First-principles data

* C24H12Cl4N4O2S8 (P-1), at 1.5 GPa: rVV10 calculated band gap 0.00 eV